## Hf₃Ni₂Si₃ (space group Cmcm, no. 63), +0.8% equibiaxial strain in (010)
SevenNet-0 (machine-learned potential) results
energy relative to the unstrained cell: 0.805 meV/atom
mean in-plane stress, positive in tension: 1.017 GPa

## In₅GaSe₅S (space group P3m1, no. 156), uniaxial strain ε = -1.5% along [11̄00]
PBEsol+D3 results
energy relative to the unstrained cell: 1.282 meV/atom
uniaxial stress, positive in tension: -0.921 GPa

## Ti₂SO (space group Imm2, no. 44), uniaxial strain ε = +1% along [100]
DFT (PBEsol) results
energy relative to the unstrained cell: 0.957 meV/atom
uniaxial stress, positive in tension: 2.630 GPa

## defect chalcopyrite cadmium gallium selenide, -1% equibiaxial strain in (001)
PET-OMat-S+D3(BJ) (machine-learned potential) results
energy relative to the unstrained cell: 0.673 meV/atom
mean in-plane stress, positive in tension: -0.430 GPa

## rhombohedral perovskite lanthanum aluminate, (0001) in-plane biaxial strain of +1.6%, no out-of-plane cell relaxation
DFT (PBE) results
energy relative to the unstrained cell: 7.323 meV/atom
mean in-plane stress, positive in tension: 6.753 GPa

## Sr₂TiMnO₆ (space group P4/mmm, no. 123), uniaxial strain ε = -1.2% along [110]
PET-OMat-S (machine-learned potential) results
remark: not the ground state
energy relative to the unstrained cell: 1.323 meV/atom
uniaxial stress, positive in tension: -3.010 GPa

## InGaPSb (space group Cm, no. 8), under uniaxial strain of -2.4% in the [001] direction, other dimensions fixed
PET-OMat-S (machine-learned potential) results
energy relative to the unstrained cell: 3.950 meV/atom
uniaxial stress, positive in tension: -1.883 GPa

## PbSnSTe (space group C2/m, no. 12), uniaxial strain ε = +0.5% along [010]
DFT-LDA results
energy relative to the unstrained cell: 0.133 meV/atom
uniaxial stress, positive in tension: 0.312 GPa

## antiperovskite Fe₃PdN, +1.5% equibiaxial strain in (001)
MACE-MPA-0 (machine-learned potential) results
energy relative to the unstrained cell: 3.728 meV/atom
mean in-plane stress, positive in tension: 3.441 GPa

## layered hexagonal aluminum nitride, +1.5% equibiaxial strain in (101̄0)
r2SCAN meta-GGA results
energy relative to the unstrained cell: 4.519 meV/atom
mean in-plane stress, positive in tension: 4.893 GPa

## CdZn₃O₄ (space group R3m, no. 160), +0.75% equibiaxial strain in (0001)
MACE-MPA-0+D3(BJ) (machine-learned potential) results
energy relative to the unstrained cell: 0.868 meV/atom
mean in-plane stress, positive in tension: 1.399 GPa

## Hf₂Ti₃N₅ (space group C2/m, no. 12), -1% equibiaxial strain in (001)
PET-MAD-S 1.6 (machine-learned potential) results
energy relative to the unstrained cell: 3.354 meV/atom
mean in-plane stress, positive in tension: -5.168 GPa

## SnPbSeTe (space group P4/mmm), -3% uniaxial strain along [001]
DFT (PBEsol) results
energy relative to the unstrained cell: 12.71 meV/atom
uniaxial stress, positive in tension: -4.787 GPa

## zincblende gallium arsenide (space group F4̄3m, no. 216), under +6.75% shear between [110] and [001]
Tersoff (force field) results
energy relative to the unstrained cell: 12.58 meV/atom
shear stress: 2.641 GPa

## In₈P₃As₅ (space group Pm, no. 6), (001) in-plane biaxial strain of +2%, no out-of-plane cell relaxation
PET-OMat-S+D3(BJ) (machine-learned potential) results
energy relative to the unstrained cell: 9.095 meV/atom
mean in-plane stress, positive in tension: 2.533 GPa

## A15-type V₃Ge, uniaxial strain ε = +2% along [111]
PET-OMAD-S (machine-learned potential) results
energy relative to the unstrained cell: 2.747 meV/atom
uniaxial stress, positive in tension: 3.436 GPa

## HfTi₃O₈ (space group Immm, no. 71), +0.75% equibiaxial strain in (001)
PET-OMat-S (machine-learned potential) results
energy relative to the unstrained cell: 2.227 meV/atom
mean in-plane stress, positive in tension: 4.177 GPa

## Co₂AgCu (space group R3m, no. 160), +2% equibiaxial strain in (0001)
SevenNet-0 (machine-learned potential) results
energy relative to the unstrained cell: 9.601 meV/atom
mean in-plane stress, positive in tension: 5.467 GPa

## Co₆PdNi (space group Pm, no. 6), -1.5% equibiaxial strain in (001)
DFT (PBEsol) results
remark: doubtful
energy relative to the unstrained cell: 8.104 meV/atom

## Al4Te2SeS (space group P3m1), +3% biaxial strain in the (0001) plane, other dimensions held
PBE+D3 results
energy relative to the unstrained cell: 14.40 meV/atom
mean in-plane stress, positive in tension: 2.648 GPa

## SnGe (space group R3m), +1.5% biaxial strain in the (0001) plane
PET-MAD-S 1.6 (machine-learned potential) results
energy relative to the unstrained cell: 3.821 meV/atom
mean in-plane stress, positive in tension: 1.359 GPa

## Mo₃S₄Te₂, two-dimensional (2D) nanosheet, uniaxial strain of +1.6% parallel to the shortest primitive vector
Stillinger-Weber (force field) results
energy relative to the unstrained cell: 1.889 meV/atom
uniaxial stress, positive in tension: 1.213 N/m

## Ga₂AlP₃ (space group I4̄m2, no. 119), -0.8% equibiaxial strain in (001)
r2SCAN meta-GGA results
energy relative to the unstrained cell: 1.286 meV/atom
mean in-plane stress, positive in tension: -1.198 GPa

## Sr₂NbTiO₆ (space group P4/mmm, no. 123), +3% equibiaxial strain in (110)
DFT (PBEsol) results
energy relative to the unstrained cell: 21.56 meV/atom
mean in-plane stress, positive in tension: 9.075 GPa

## NbFeCoSi (space group F-43m), +3% uniaxial strain along [110], other dimensions held
DFT (PBEsol) results
remark: doubtful
energy relative to the unstrained cell: 11.03 meV/atom

## SnSiO₄ (space group P2₁, no. 4), uniaxial strain ε = +2.4% along [100]
MACE-MPA-0 (machine-learned potential) results
energy relative to the unstrained cell: 1.480 meV/atom
uniaxial stress, positive in tension: 1.309 GPa

## LiC (space group Immm, no. 71), uniaxial strain ε = +3% along [001]
DFT (PBE) results
energy relative to the unstrained cell: 2.068 meV/atom
uniaxial stress, positive in tension: 2.381 GPa

## TaWMo₂P₄ (space group Amm2, no. 38), +2% equibiaxial strain in (001)
PET-OMat-S (machine-learned potential) results
energy relative to the unstrained cell: 16.01 meV/atom
mean in-plane stress, positive in tension: 8.270 GPa

## InGa₂N₃ (space group Cmc2₁, no. 36), under uniaxial strain of -1.5% in the [100] direction, other dimensions fixed
GFN1-xTB (tight binding) results
energy relative to the unstrained cell: 1.563 meV/atom
uniaxial stress, positive in tension: -2.389 GPa

## zinc monoarsenide (space group Pbca, no. 61), uniaxial strain ε = +1.2% along [010]
DFT (PBE) results
energy relative to the unstrained cell: 0.802 meV/atom
uniaxial stress, positive in tension: 1.216 GPa

## W₄MoN₅ (space group Cm, no. 8), under uniaxial strain of +2% in the [100] direction, other dimensions fixed
PET-MAD-S 1.6 (machine-learned potential) results
energy relative to the unstrained cell: 6.728 meV/atom
uniaxial stress, positive in tension: 10.41 GPa

## cubic SrNbO₃, -0.5% equibiaxial strain in (001)
DFT (PBE) results
energy relative to the unstrained cell: 0.834 meV/atom
mean in-plane stress, positive in tension: -1.826 GPa